{"formula": "polar orthorhombic (Pca21) ZrO2 with Sr on 3.12% of the cation sites and compensating vacancies on 1.56% of the O sites", "case": "(111) film at +3% biaxial strain, one quasi-random Zr31SrO63 cell, uniform polarization reversal with the polar and spacer layers swapping roles", "xc": "DFT-LDA", "remark": "not checked against measurements", "ΔEsw (switching barrier) [meV per formula unit]": 17.1, "end-point energy difference of the switching path (final minus initial) at fixed dopant arrangement [meV per formula unit]": 9.7, "spontaneous polarisation along c, taken as half the switched charge [μC/cm2]": 41.9}
{"formula": "polar orthorhombic (Pca21) HfO2 with Sn on 12.5% of the cation sites", "case": "stress-free, one quasi-random Hf28Sn4O64 cell, uniform polarization reversal with oxygen crossing the cation planes, through Pbcm", "xc": "r2SCAN meta-GGA", "remark": "not checked against measurements", "ΔEsw (switching barrier) [meV per formula unit]": 179.8, "end-point energy difference of the switching path (final minus initial) at fixed dopant arrangement [meV per formula unit]": 0.3, "spontaneous polarisation along c, taken as half the switched charge [μC/cm2]": 73.8}
{"formula": "La-doped polar orthorhombic Hf0.5Zr0.5O2 (Pca2₁) with La on 12.5% of cation sites and charge-compensating vacancies on 3.12% of O sites", "case": "fully relaxed, one Hf14Zr14La4O62 SQS, lowest unconstrained polarization switching pathway found for 32 f.u.", "xc": "DFT (PBEsol)", "remark": "not checked against measurements", "ΔEsw (switching barrier) [meV per formula unit]": 70.5}
{"formula": "Pca2₁ HfO2", "case": "(011) film, +2% biaxial strain, homogeneous switching via the tetragonal phase", "xc": "HSE06 on r2SCAN+rVV10 geometries", "remark": "not checked against measurements; the tetragonal structure is distorted", "ΔEsw (switching barrier) [meV per formula unit]": 73.9}
{"formula": "polar orthorhombic (Pca21) HfO2 with Lu on 3.12% of the cation sites and Ta on 3.12% of the cation sites", "case": "zero stress, single Hf30LuTaO64 SQS cell, homogeneous polarization switching with polar and spacer layers interchanged", "xc": "DFT-LDA", "remark": "not checked against measurements; another path to the same state is lower", "ΔEsw (switching barrier) [meV per formula unit]": 130.0}
{"formula": "Sr-doped polar orthorhombic HfO2 (Pca2₁) with Sr on 3.12% of cation sites and charge-compensating vacancies on 1.56% of O sites", "case": "(111) epitaxial film, biaxial strain of +2%, alloy modelled by one Hf31SrO63 SQS, spatially uniform switching where the spacer layers turn polar and the polar layers turn into spacers", "xc": "HSE06 on r2SCAN+rVV10 geometries", "remark": "not checked against measurements; may be too low, as this method's own top may lie elsewhere; another path to the same state is lower", "ΔEsw (switching barrier) [meV per formula unit]": 35.2}
{"formula": "Y–Ti co-doped polar o-phase ZrO2 (Pca2_1) with Y on 6.25% and Ti on 3.12% of cation sites, compensated by vacancies on 1.56% of O sites", "case": "fully relaxed, one Zr29Y2TiO63 SQS, lowest unconstrained polarization switching pathway found for 32 f.u.", "xc": "HSE06 on r2SCAN+rVV10 geometries", "remark": "not checked against measurements", "ΔEsw (switching barrier) [meV per formula unit]": 14.6}
{"formula": "polar orthorhombic (Pca21) HfO2 with Lu on 12.5% of the cation sites and Nb on 12.5% of the cation sites", "case": "zero stress, one Hf24Lu4Nb4O64 SQS supercell, coherent switching path through the t-phase", "xc": "HSE06 on r2SCAN+rVV10 geometries", "remark": "not checked against measurements", "ΔEsw (switching barrier) [meV per formula unit]": 52.0}
{"formula": "Mg-doped polar orthorhombic ZrO2 (Pca2₁) with Mg on 3.12% of cation sites and charge-compensating vacancies on 1.56% of O sites", "case": "(001) epitaxial film, biaxial strain of +2%, alloy modelled by one Zr31MgO63 SQS, spatially uniform switching where the spacer layers turn polar and the polar layers turn into spacers", "xc": "HSE06 on r2SCAN+rVV10 geometries", "remark": "not checked against measurements; the path passes a structure below both polar states; may be too low, as this method's own top may lie elsewhere", "ΔEsw (switching barrier) [meV per formula unit]": 9.0}
{"formula": "polar orthorhombic (Pca21) Hf0.5Zr0.5O2 with Ce on 6.25% of the cation sites", "case": "(111) film at 0% biaxial strain, one quasi-random Hf15Zr15Ce2O64 cell, uniform polarization reversal with the polar and spacer layers swapping roles", "xc": "HSE06 on r2SCAN+rVV10 geometries", "remark": "not checked against measurements", "ΔEsw (switching barrier) [meV per formula unit]": 48.6}
{"formula": "polar orthorhombic (Pca21) Hf0.5Zr0.5O2 with Gd on 6.25% of the cation sites and compensating vacancies on 1.56% of the O sites", "case": "(111) film at -3% biaxial strain, one quasi-random Hf15Zr15Gd2O63 cell, uniform polarization reversal with the polar and spacer layers swapping roles", "xc": "HSE06 on r2SCAN+rVV10 geometries", "remark": "not checked against measurements", "ΔEsw (switching barrier) [meV per formula unit]": 30.9}
{"formula": "polar o-ZrO2 co-doped with cation-site Sc (3.12%) and anion-site F (1.56%)", "case": "zero stress, one Zr31ScO63F SQS supercell, coherent switching path through the t-phase", "xc": "DFT (PBEsol)", "remark": "not checked against measurements", "ΔEsw (switching barrier) [meV per formula unit]": 43.2, "end-point energy difference of the switching path (final minus initial) at fixed dopant arrangement [meV per formula unit]": 3.6, "spontaneous polarisation along c, taken as half the switched charge [μC/cm2]": 53.0}
{"formula": "Mg-Nb co-doped wurtzite GaN with 8.33% Mg and 4.17% Nb on the cation sites", "case": "zero external stress, single Ga42Mg4Nb2N48 SQS cell, concerted ferroelectric switching via layered hexagonal geometry", "xc": "DFT-LDA", "remark": "not checked against measurements", "ΔEsw (switching barrier) [meV per formula unit]": 381.4, "end-point energy difference of the switching path (final minus initial) at fixed dopant arrangement [meV per formula unit]": 3.5, "spontaneous polarisation along c, taken as half the switched charge [μC/cm2]": 133.0}
{"formula": "polar orthorhombic (Pca21) ZrO2 with Ce on 6.25% of the cation sites", "case": "(001) film at -1% biaxial strain, one quasi-random Zr30Ce2O64 cell, uniform polarization reversal through the tetragonal structure", "xc": "r2SCAN meta-GGA", "remark": "not checked against measurements", "ΔEsw (switching barrier) [meV per formula unit]": 34.0, "end-point energy difference of the switching path (final minus initial) at fixed dopant arrangement [meV per formula unit]": 2.7, "spontaneous polarisation along c, taken as half the switched charge [μC/cm2]": 52.4}
{"formula": "Ca-doped polar orthorhombic ZrO2 (Pca2₁) with Ca on 3.12% of cation sites and charge-compensating vacancies on 1.56% of O sites", "case": "(001) film, -1% biaxial strain, one Zr31CaO63 SQS, lowest-barrier unconstrained switching path found, 32 f.u.", "xc": "r2SCAN+rVV10", "remark": "not checked against measurements", "ΔEsw (switching barrier) [meV per formula unit]": 26.9}
{"formula": "Zn-Si co-doped wurtzite AlN with 8.33% Zn and 8.33% Si on the cation sites", "case": "(0001) thin film, in-plane biaxial strain +3%, one Al40Zn4Si4N48 quasirandom supercell, homogeneous ferroelectric switching along the path through the planar h-BN-like configuration", "xc": "DFT-LDA", "remark": "not checked against measurements", "ΔEsw (switching barrier) [meV per formula unit]": 216.3, "end-point energy difference of the switching path (final minus initial) at fixed dopant arrangement [meV per formula unit]": 0.8, "spontaneous polarisation along c, taken as half the switched charge [μC/cm2]": 123.0}